Ge1 Mn1 Ru1 in P-62m, hexagonal was studied in DFT (r2SCAN), where its 400–700 nm absorption cross section per volume of a sphere in water in the small-particle limit equals 9.3 μm²/μm³ and its 700–1350 nm absorption cross section per volume of a sphere in water in the small-particle limit equals 3.1 μm²/μm³.
P4 Pd4 Ti5 in I4/m, tetragonal was studied in DFT (r2SCAN), where its 400–700 nm absorption cross section per volume of a sphere in water in the small-particle limit equals 15 μm²/μm³ and its 700–1350 nm absorption cross section per volume of a sphere in water in the small-particle limit equals 5.0 μm²/μm³.